r²SCAN gives CaZn2GaSi (space group I-4m2) a formation energy from the elements of -0.3 eV/atom. GGA-PBEsol predicts that MgBeSi2P4 (space group I-4) has a formation energy from the elements of -0.4 eV/atom. HSE06+D3(BJ) predicts that a two-dimensional crystal of ordered MoS0.6Se1.4 (space group Cm) (1 monolayer) (remark: doubtful: it includes the strain energy of another functional's geometry) has a formation energy from the elements of -0.7 eV/atom. BEEF-vdW predicts that Ir3RhCo4Al8 (space group P4/mmm) has a formation energy from the elements of -0.8 eV/atom.